At the LAK on r2SCAN geometries level, W-doped InGaZnO₄ (R3m, 11.1% of Ga sites substituted, 1.4×10²¹ cm⁻³) (crystalline, Ga and Zn in distinct layers, ordered neutral dopants, lattice constants fixed at pristine r2SCAN values, dopant site symmetry m, SOC neglected) (remark: not checked against measurements; another form is close in energy, and other methods may prefer it) shows a tungsten character of the conduction band edge of 1.3 % and an exchange splitting of the conduction band minimum (minority minus majority spin) of 0.035 eV.
At the r²SCAN level, β-phase Ga₂O₃ (C2/m) at a doping level of 1.6×10²¹ cm⁻³ (W substituting for 4.17% of the Ga atoms) (neutral dopant in a periodic supercell, site coordinated by 6 O, undoped r2SCAN lattice parameters, C_s site symmetry, without SOC) (remark: not checked against measurements; dopant states pin the Fermi level, so the carrier count is an estimate) shows a tungsten character of the conduction band edge of 8.5 % and an exchange splitting of the conduction band minimum (minority minus majority spin) of 0.005 eV.